Calculated properties

elementary step Ru(CH₃)Cl(CO)₃(ads) + H(ads) → RuCl(CO)₃(ads) + CH₄(ads) on the Al-terminated (100) surface of RuAl | rev-vdW-DF2 (remark: this method missed its lab check) | barrier height from the separately adsorbed reactants 0.99 eV
Σ65 (740)[001] symmetric tilt grain boundary in fcc Cu | r²SCAN (remark: this method missed its lab check) | GB energy 0.958 J m-2 | excess volume per unit area 0.29 angstrom
adatom of nitrogen on the (111)-oriented platinum surface, nitrogen in the energetically favored site, area density 2.1 nm⁻² | rev-vdW-DF2 | height of the nitrogen atom over the uppermost atoms of the pristine surface 1.10 angstrom | shortest N–Pt distance 1.95 angstrom | net Bader charge of N -0.55 e
amorphous In-Ga-Zn oxide (In:Ga:Zn = 5:1:6), O atom (bonded to 1 In, 1 Ga and 2 Zn; 2.84 Å from the defect) at an O vacancy holding one H (charge -1; as H on metal; the missing O was bonded to 1 In, 1 Ga and 2 Zn; nearest metals Zn at 1.9 Å, Ga at 1.9 Å, In at 2.2 Å, Zn at 2.3 Å and Zn at 3.4 Å) | r²SCAN (remark: not checked against measurements; a learned potential made the glass; it may ionize in a larger cell; metals trap two of the electrons, and in HSE06 such forms are almost never as stable as charge +1; without the cell's charged background, about 0.2 eV higher per unit of positive charge; with the core hole its sign may differ) | ΔEB(O 1s, initial state) with respect to the pristine-film O average 0.25 eV | O 1s binding energy shift in the initial-state approximation, relative to the same atom without the defect 0.09 eV
hexagonal AlN (aluminum nitride) (space group P6₃mc), lattice N atom given an initial recoil energy, WZ, PKA coordinated by 4 Al, 192 atoms, 0 K, recoil ≈3° off a bond axis and toward that neighbor, 3° to a PKA→bonded neighbor vector, 71° to c, impact parameter b = 0.1 Å for Al 1.9 Å downrange | r²SCAN molecular dynamics | peak displacement of the struck atom (11.9 eV recoil) 1.12 angstrom | peak displacement of the struck atom (14.3 eV recoil) 1.23 angstrom | peak displacement of the struck atom (17.2 eV recoil) 1.33 angstrom | peak displacement of the struck atom (20.6 eV recoil) 1.42 angstrom | peak displacement of the struck atom (24.8 eV recoil) 1.52 angstrom | peak displacement of the struck atom (29.7 eV recoil) 1.63 angstrom
pair of neutral Mo and Ba atoms in vacuum, zero of energy at infinitely separated atoms, lowest electronic state obtained | scalar-relativistic Hartree-Fock (remark: not checked against measurements) | pair potential V(r) at r = 2.4 Å 2.786 eV | pair potential V(r) at r = 2.6 Å 1.659 eV
amorphous mixed oxide of indium, gallium and zinc in the atomic proportions 1:2:1, O atom (bonded to 1 In, 1 Ga and 2 Zn; 3.93 Å from the defect) at interstitial H (charge -1; as H on metal; nearest metals Ga at 1.7 Å, Zn at 1.7 Å, Ga at 2.5 Å, Zn at 2.7 Å and Ga at 3.0 Å) | r²SCAN (remark: not checked against measurements; a learned potential made the glass; usually not the lowest form at this charge; includes a lasting rearrangement of the glass; without the cell's charged background, about 0.2 eV higher per unit of positive charge; with the core hole its sign may differ) | ΔEB(O 1s, initial state) with respect to the pristine-film O average 0.69 eV | O 1s binding energy shift in the initial-state approximation, relative to the same atom without the defect 0.01 eV
H₃PO₄-assisted hydrolysis of the Si–N bond in the SiCN cluster model Si(NH₂)₃-N(CH₃)SiH₃ in aqueous solution, microsolvated by 3 extra waters, 1 mol/L etchant, associative route | LC-ωPBE-D3(BJ)/SMD//B3LYP-D4 (remark: this method missed its lab check) | Gibbs free energy of the reactant complex relative to the separated reactants at 25 °C -29.1 kJ/mol | ΔG for forming the first intermediate, an adduct, from the separate reactants at 25 °C -38.4 kJ/mol | free energy at 25 °C of the second activated complex (2 hydrogen transfers) relative to the sum of the individual reactant free energies -28.5 kJ/mol | Gibbs free energy change from the separated reactants to the second intermediate, an adduct, at 25 °C -77.3 kJ/mol | Gibbs energy ΔG of transition state 3 (involving 2 hydrogen transfers) at 25 °C referenced to the reactants at infinite separation -41.6 kJ/mol | Gibbs free energy change for forming the third intermediate (adduct) from the isolated reactants at 25 °C -47.0 kJ/mol
amorphous In-Ga-Zn oxide (In:Ga:Zn = 4:2:3), O atom (neighbours Zn at 1.93 Å (which has 4 O), Zn at 2.01 Å (4 O), In at 2.17 Å (6 O), In at 2.24 Å (6 O)), defect-free, quenched sample 1, 1 eV broadening, energy scale calibrated to ZnO's measured peak | LAK with a full core hole on r²SCAN geometries (remark: such values missed their lab check; a learned potential made the glass) | leading-edge position of the O K-edge XAS at σ_abs = 0.25 Mb 531.90 eV | O K-edge XAS centroid (528–548 eV) 538.29 eV | X-ray absorption peak energy Ep (O K edge, 1st of 2 peaks) 534.2 eV | O K-edge XAS peak position (peak 2 of 2) 536.4 eV
elementary step CH₂CO* + * → CHCO* + H* on Rh(111) | harmonic transition-state theory on rev-vdW-DF2 (remark: this method missed its lab check on barriers) | log10 kf(200 °C) in s⁻¹ 9.6 | log10 kf(300 °C) in s⁻¹ 10.3 | log10 kf(400 °C) in s⁻¹ 10.8 | log₁₀(k_−1/s⁻¹), reverse step, per site with θ = 1 for each reacting adsorbate, T = 300 °C 7.1 | reactive sticking coefficient at 300 °C (log10) 0.0
freestanding (010)-oriented monoclinic HfO₂ (P21/c) thin film with a thickness of 6 cation layers, bare slab subjected to a biaxial strain of -3% | one-shot HSE06 on r²SCAN+rVV10 orbitals and geometries (remark: not checked against measurements) | surface energy σ (mean of both faces, relative to the equally strained crystal) 1.41 J m-2 | total energy referenced to the zero-strain bulk monoclinic phase (space group P21/c) 434.3 meV per cation | energy of the equally strained parent crystal relative to the unstrained bulk monoclinic (P21/c) phase 70.9 meV per cation
the gas-phase dissociative ionization e⁻ + CoCp(C2H4)2 → Co(C2H4)2 + Cp⁺ + 2 e⁻ | B2GP-PLYP-D3(BJ)//ωB97X-D3(BJ) (remark: not checked against measurements; the double hybrid and the other functionals disagree) | thermochemical threshold at 0 K 12.96 eV
β-Si3N4 (space group P63/m), Mg on Si's site next to a vacancy of N, on the N site with 3 Si neighbours at a mean 1.73 Å, net spin 0 μB at charge +1 and 1 μB at charge 0 | HSE (remark: one charge is never the lowest (negative U)) | generalised configuration coordinate offset ΔQ between the +1 and 0 charge states 3.92 amu^½ Å | largest shift in atomic position between the relaxed +1 and 0 charge states 0.49 angstrom
perovskite SrTiO3 with 1 Bi for Sr and 1 Na for Sr in 4 formula units, lowest arrangement found, stress-free, space group Pm, pseudocubic axes a ≤ b ≤ c | GGA-PBEsol (remark: not checked against measurements; the cell is polar, so this may be a frozen ferroelectric's response; omits the quantum motion that keeps real SrTiO3 non-polar; includes local shifts around the defects) | ionic polarization calculated from formal charges 38.8 μC/cm²
gas-phase silylation Sc(MeCp)3 + SiH4 → Sc(MeCp)2(SiH3) + MeCpH, MeCpH: 1-methylcyclopentadiene | PBE0-D3(BJ)//ωB97X-D3(BJ) (remark: not checked against measurements) | ΔrH(298 K) 80.1 kJ/mol
α-cristobalite SiO₂ cut along the (101) plane and hydroxylated to 4.9 Q³ Si–OH groups per nm², etch step (*O)SiF3 + CH3F(g) → *OCH3 + SiF4(g) (CH3F breaking the last Si-O back bond; once the site has reacted with 2 HF), 1.63 nm² slab model | r²SCAN+rVV10 (remark: the saddle covers only a later part of the step; charges from the smooth valence density) | partial charge (Bader) on the reacting silicon at the transition state 3.32 e | partial charge (Bader) on the reacting oxygen at the transition state -1.49 e | partial charge (Bader) on the reacting carbon at the transition state 0.01 e | partial charge (Bader) on the reacting fluorine at the transition state -0.78 e
amorphous InGaZnO4 (cooled at 3 K/ps), O atom (bonded to 2 In and 1 Zn; 3.81 Å from the defect) at interstitial H (charge +1; as a hydroxyl; nearest metals Zn at 2.6 Å, Ga at 2.6 Å, Zn at 2.7 Å, In at 2.8 Å and In at 3.2 Å) | HSE06 on r²SCAN geometries (remark: such values missed their lab check; a learned potential made the glass; includes a lasting rearrangement of the glass) | electric quadrupole coupling constant C_Q of the O-17 nucleus 5.59 MHz
hydrogenated amorphous silicon carbide (SiC:H) with 42% H (modelled as Si40C44H60), reaction Si-Si + HF → Si-F + H-Si of one molecule with one Si-Si bond, at one 2.4 Å bond picked for a low transition state, with the attacked Si bonded to 3 C and 1 Si, and the leaving Si to 3 C and 1 Si at angles of 96°, 101° and 118° to the bond | transition-state theory on r²SCAN+rVV10 (remark: not checked against measurements; the glass is a bond-switching model; other bonds change too; no tunnelling or back reaction) | lg A at 25 °C (prefactor A in s⁻¹, incl. ZPVE contribution) 13.6 | decadic logarithm of the rate coefficient in s⁻¹ for a molecule in the site neighbouring the bond at 400 °C 4.5 | log10 of the reaction rate per bond in s⁻¹ at 400 °C, in equilibrium with the gas at 1 bar 1.3 | lg A at 400 °C (prefactor A in s⁻¹, incl. ZPVE contribution) 12.6 | decadic logarithm of the rate coefficient in s⁻¹ for a molecule in the site neighbouring the bond at 900 °C 7.6 | log10 of the reaction rate per bond in s⁻¹ at 900 °C, in equilibrium with the gas at 1 bar 3.4
pseudomorphic Pd on Pt(111), 2 monolayers | r²SCAN+rVV10 (remark: the slab's magnetism may be an artefact) | surface work function 5.23 eV | nearest-neighbour distance between first-layer atoms and substrate Pt atoms 2.75 angstrom | Bader charge per atom in the first layer 0.08 e | magnitude of the Hirshfeld spin population N↑ − N↓ per atom in the top layer 0.35 μ_B | d-band center of the top layer relative to the Fermi level -1.85 eV
monoclinic P21/c phase of Hf₀.₅Zr₀.₅O₂ with 12.5% substitutional Mo on the cation sublattice, compensated by vacancies on 6.25% of the same sublattice, relaxed lattice parameters and positions (zero stress), one Zr₁₄Hf₁₂Mo₄O₆₄ SQS, no configurational averaging | r²SCAN (remark: not checked against measurements) | calculated energy gap (counting any defect levels) 2.12 eV
HfF₄(100) surface with one added formula unit of HfF₄, reaction Hf* + F* + Sn(acac)2(g) → Hf(acac)* + SnF(acac)(g) at the added Hf atom (originally bonded to 6 F), A = 1.52 nm² per surface cell | rev-vdW-DF2//r²SCAN+rVV10 (remark: not checked against measurements) | reaction energy of the ligand uptake step -1.22 eV
Al₂O₃ (amorphous, 7.2 surface OH per nm²), I atom (bonded to Hf, and to Al of the surface) of intact adsorbed HfI4, adsorbed at a surface density of 0.90 × 10¹⁴ per cm² | r²SCAN ΔSCF on r²SCAN+rVV10 geometries (remark: not checked against measurements; one small patch, and a learned potential made the glass; the surface is metastable, as it has a lower form; a bond of the surface opens) | I 3d5/2 BE shift (reference: I attached to Hf in HfI₄ vapor) -2.34 eV | I 3d5/2 BE shift, initial-state part (reference: I bonded to Hf in gas-phase HfI₄) -1.58 eV | final-state component ΔE_final of the I 3d5/2 shift from I bonded to Hf in HfI₄ gas -0.76 eV
the gas-phase dissociative ionization e⁻ + Ge(O)H2 → GeH2⁺ (as loosely held pieces) + O + 2 e⁻ | CCSD(T)//ωB97X-D3(BJ) (remark: not checked against measurements) | thermochemical threshold at 0 K 13.52 eV
activated complex through which TiCl₄ and Al(C₂H₅)₃ exchange ligands in the gas phase to form Ti(C₂H₅)Cl₃ and Al(C₂H₅)₂Cl, S = 0 pathway, step 1 of 2 | ωB97X-D3(BJ) | imaginary frequency ν‡ (absolute value) 60 cm-1 | Σq_Hirshfeld (atoms of reactant 1) 0.19 e